Simulation summary

crystal	space group	system	method	remark	result	experiment
TiNiSi4	R-3m	-	DFT-PBE	-	density of states within about 0.2 eV of the Fermi level 0.363 states/eV per atom	-
cubic tin(111) slab	Fm-3m	5.6 Å thick layer	DFT-PBE	-	density of states within about 0.2 eV of the Fermi level 0.408 states/eV per atom	-
tetrataenite (NiFe)	-	(110) surface, 5.2 Å thick layer	DFT-PBE	-	density of states within about 0.2 eV of the Fermi level 0.999 states/eV per atom; largest spin moment on one atom 2.992 μB	-
Au3CuSn4	C2/m	(100) surface, 16.1 Å film	DFT (LDA)	doubtful	density of states within about 0.2 eV of the Fermi level 0.435 states/eV per atom	-
K2NiF4-type Ba2RuO4	I4/mmm	(001) surface, 20.0 Å film	DFT-PBE	-	density of states within about 0.2 eV of the Fermi level 0.653 states/eV per atom	-
hexagonal Au3 La1(0001) slab	P63/mmc	4.7 Å thick layer	vdW-DF-cx	doubtful	density of states within about 0.2 eV of the Fermi level 0.438 states/eV per atom	-
orthorhombic C2 Mo1 Ta1(100) slab	Imm2	8.8 Å thick layer	DFT-PBEsol	-	density of states within about 0.2 eV of the Fermi level 0.538 states/eV per atom	-
NiAs-type chromium antimonide(11-20) slab	-	3.9 Å thick layer	DFT-PBEsol	-	density of states within about 0.2 eV of the Fermi level 0.451 states/eV per atom; spin polarisation near the Fermi level 72.98 %; largest spin moment on one atom 3.133 μB	-
cubic Ag1 Li2 Pd1(110) slab	Fm-3m	6.3 Å thick layer	DFT (LDA)	doubtful	density of states within about 0.2 eV of the Fermi level 0.299 states/eV per atom	-
TiCrO4	Cmmm	(010) surface, 9.7 Å film	DFT-PBE	-	density of states within about 0.2 eV of the Fermi level 0.331 states/eV per atom; spin polarisation near the Fermi level 100 %; largest spin moment on one atom 2.513 μB	-
lanthanum bismuthide	-	(001)-oriented film, around 10 Å in thickness	PW91	doubtful	density of states within about 0.2 eV of the Fermi level 0.097 states/eV per atom	-
cubic iron	Fm-3m	-	DFT-r2SCAN	doubtful	density of states within about 0.2 eV of the Fermi level 1.563 states/eV per atom; mean Fermi velocity 3.836 10⁵ m/s	-
FeB-type lanthanum monosilicide(010) slab	Pnma	7.9 Å thick layer	PBE+D3(BJ)	-	density of states within about 0.2 eV of the Fermi level 0.763 states/eV per atom	-
cubic chromium(111) slab	Im-3m	11.4 Å thick layer	r²SCAN+rVV10	-	density of states within about 0.2 eV of the Fermi level 0.946 states/eV per atom	-
orthorhombic B2 Fe1 Ni1(100) slab	Pmn21	7.7 Å thick layer	RPBE	doubtful	density of states within about 0.2 eV of the Fermi level 0.464 states/eV per atom	-
epsilon-TiH2	I4/mmm	(101) surface, 12.6 Å film	DFT-PBE	-	density of states within about 0.2 eV of the Fermi level 0.497 states/eV per atom	-
monoclinic B8 Cr1 Mn1(100) slab	C2/m	10.8 Å thick layer	BLYP	-	density of states within about 0.2 eV of the Fermi level 0.211 states/eV per atom	-
C49 titanium disilicide(001) slab	-	5.4 Å thick layer	DFT (LDA)	doubtful	density of states within about 0.2 eV of the Fermi level 0.489 states/eV per atom	-
monoclinic Cu3 Ni2	C2/m	-	r²SCAN+rVV10	-	density of states within about 0.2 eV of the Fermi level 0.749 states/eV per atom	-
monoclinic Co4 Ir1(100) slab	C2/m	3.6 Å thick layer	revPBE	-	density of states within about 0.2 eV of the Fermi level 1.502 states/eV per atom; spin polarisation near the Fermi level -44.46 %; largest spin moment on one atom 1.880 μB	-
B20 manganese monosilicide	P213	-	AM05	-	density of states within about 0.2 eV of the Fermi level 0.754 states/eV per atom; spin polarisation near the Fermi level -26.16 %; largest spin moment on one atom 0.912 μB	ordered moment 0.4 μB (B20, for Mn, approximate, helical ordered state)
orthorhombic Al1 Cu1 H4	Cmmm	-	WC	-	density of states within about 0.2 eV of the Fermi level 0.019 states/eV per atom	-
tetragonal C1 N4 Nb5(110) slab	I4/m	19.7 Å thick layer	DFT-PBEsol	-	density of states within about 0.2 eV of the Fermi level 0.395 states/eV per atom	-
B2 ruthenium aluminide(110) slab	-	4.2 Å thick layer	DFT (LDA)	-	density of states within about 0.2 eV of the Fermi level 1.585 states/eV per atom	-
delta′-Ti2N	I41/amd	(001) surface, 6.6 Å film	DFT-PBE	-	density of states within about 0.2 eV of the Fermi level 0.678 states/eV per atom	-
orthorhombic Pd1 Sn4	Ccce	-	WC	-	density of states within about 0.2 eV of the Fermi level 0.329 states/eV per atom	-
monoclinic S2 Se2 Ta1 Zr1	Pm	-	DFT (LDA)	-	density of states within about 0.2 eV of the Fermi level 0.385 states/eV per atom	-
tetragonal Cu1 S2 Sn1	P4mm	atomically thin sheet, thickness of 2 layers	rSCAN	doubtful: the k-mesh, or the interpolation on it, may be too coarse	density of states within about 0.2 eV of the Fermi level 0.383 states/eV per atom	-
2H-vanadium disulfide	P63/mmc	atomically thin sheet, thickness of 2 layers	PBE+D3(BJ)	-	density of states within about 0.2 eV of the Fermi level 0.347 states/eV per atom; spin polarisation near the Fermi level -23.55 %; largest spin moment on one atom 0.796 μB	-
monoclinic Al4 Mo1 Ti1(100) slab	P2/m	12.2 Å thick layer	DFT-PBE	-	density of states within about 0.2 eV of the Fermi level 0.544 states/eV per atom	-
rocksalt indium arsenide(001) slab	Fm-3m	17.3 Å thick layer	LDA (VWN)	-	density of states within about 0.2 eV of the Fermi level 0.617 states/eV per atom	-
rhombohedral iron platinum	R-3m	-	revPBE	-	density of states within about 0.2 eV of the Fermi level 0.737 states/eV per atom; mean Fermi velocity 4.581 10⁵ m/s; spin polarisation near the Fermi level -49.45 %; largest spin moment on one atom 2.894 μB	FePt (chemically ordered): ordered moment 2.8 μB (for Fe, neutron diffraction)